Simulation summary

- Pd2AgHg [P4/mmm, no. 123]: r2SCAN meta-GGA DOS within ~0.4 eV of E_F 0.249 states/eV per atom
- nickel dioxide (NiO2), two-dimensional (2D) nanosheet, two layers, parallel, O over Ni: DFT-LDA interlayer binding energy of the bilayer 0.161 J m-2
- Mo3Cd [Pm-3n]: HSE06 hybrid DFT ΔE_f 0.4 eV/atom
- PdRu [P-3m1, no. 164], 2 + 2 superlattice: LAK DOS within ~0.4 eV of E_F 1.083 states/eV per atom
- Mo2FeCoIr4 [Pmmm, no. 47], 2 + 2 superlattice: HSE06 hybrid DFT calculated band gap E_g 0.0 eV
- CaMgLa2Ga8 [P-4m2, no. 115], 1 + 1 superlattice: DFT (PBEsol) K_0 63 GPa
- Ba2Sr2Hg3Ga [Pmm2, no. 25], 1 + 1 superlattice: rMS-RPBEl calculated band gap E_g 0.0 eV
- Hf2ZrGeN4O2 [P4mm, no. 99], 1 + 1 superlattice: HSE06 hybrid DFT density ρ 6.238 g/cm3, avg. NN distance r_NN 1.956 angstrom, lattice parameter a 3.893 angstrom, unit-cell parameter c 10.70 angstrom, average distance d_avg from Zr to the 5 nearest atoms 2.094 angstrom, average distance d_avg from Ge to the 5 nearest atoms 1.983 angstrom
- TaPd [P4/nmm, no. 129]: HSE06 hybrid DFT calculated band gap E_g 0.0 eV
- B11 TiAu [P4/nmm, no. 129]: r2SCAN meta-GGA lattice parameter a 3.327 angstrom, unit-cell parameter c 6.091 angstrom, density ρ 12.06 g/cm3, avg. NN distance r_NN 2.722 angstrom, average distance d_avg from Au to the 14 nearest atoms 2.992 angstrom [experiment: a = 3.33 Å (TiCu type (B11), room-temperature phase)]
- VCoSi [P63/mmc, no. 194]: rSCAN DOS within ~0.4 eV of E_F 0.978 states/eV per atom
- HfTiZnN [P2/c, no. 13], 2 + 2 superlattice: MS0 calculated band gap E_g 0.0 eV
- Hf4Co2NiPt [Pm], 1 + 1 superlattice: r2SCAN meta-GGA DOS within ~0.4 eV of E_F 0.699 states/eV per atom
- TiCoNiAl2 [Pc, no. 7], 2 + 2 superlattice: DFT (PBEsol) net spin moment 0.1 μB/atom
- MgZn3Hg2TeSSe4 [Cm, no. 8], 1 + 1 superlattice: DFT (PBEsol) (remark: doubtful: the gap is so narrow that the bands may be inverted) hole effective mass m_h* harmonically averaged over directions 0.143 m_0
- CoSnPb [P4/nbm, no. 125], 2 + 2 superlattice: r2SCAN meta-GGA volume 19 Å³ per atom
- MgAlB4 [P6/mmm], 2 + 2 superlattice: DFT (PBEsol) volume 9 Å³ per atom
- VIr2 [C2/m, no. 12]: r2SCAN meta-GGA volume 14 Å³ per atom
- Au4In4BiSb [P-3m1, no. 164], 2 + 2 superlattice: DFT (PBEsol) ΔE_f -0.1 eV/atom
- rock-salt indium(III) nitride: HSE06 hybrid DFT calculated band gap E_g 1.0 eV [experiment: InN (wurtzite, P63mc): band gap = 0.7 eV (298 K, approximate)]
- Cr6CoRh [P-4m2, no. 115], 2 + 2 superlattice: DFT (PBEsol) ΔE_f 0.1 eV/atom
- LiIn2AsS2 [I-4m2, no. 119]: r2SCAN meta-GGA ΔE_f -0.9 eV/atom
- SrH2S2, sheet: HSE06+D3 lattice parameter a 4.654 angstrom, z_max − z_min of the atomic positions 5.394 angstrom
- LaAuIn3 [I4mm, no. 107]: PET-OMAD-S (machine-learned potential) Hill-averaged shear modulus G_H 16.26 GPa, VRH Young's modulus 44.88 GPa, elastic stiffness coefficient c11 79.17 GPa, elastic stiffness coefficient c12 60.23 GPa, elastic stiffness coefficient c13 47.58 GPa, elastic stiffness coefficient c33 90.88 GPa
- Rb4CuAgP2 [Amm2], 2 + 2 superlattice: MS-B86bl (remark: doubtful: it includes the strain energy of another functional's geometry) ΔE_f -0.3 eV/atom
- Ag2BrI, sheet, two layers, parallel, I over a hollow: HSE06@PBE (remark: doubtful) electron affinity 4.5 eV
- IrCo4Ni [C2]: TASK DOS within ~0.4 eV of E_F 0.862 states/eV per atom, degree of spin polarisation around E_F -68.03 %, largest atomic spin magnetic moment 1.975 μ_B
- BaRh3Pb2 [P6/mmm]: HSE06 hybrid DFT ΔE_f -0.4 eV/atom
- NiGe [P6/mmm]: r2SCAN meta-GGA ΔE_f -0.2 eV/atom
- WFePt2 [P4/mmm, no. 123]: r2SCAN meta-GGA calculated band gap E_g 0.0 eV
- AgNiIn2 [P-6m2, no. 187]: HSE12 volume 18 Å³ per atom
- YScC3N6 [P21/m, no. 11], 2 + 2 superlattice: r2SCAN meta-GGA density ρ 3.227 g/cm3, avg. NN distance r_NN 1.412 angstrom, lattice parameter a 5.148 angstrom, cell parameter along the b axis 3.663 angstrom, unit-cell parameter c 13.92 angstrom, β (conventional cell) 95.56 deg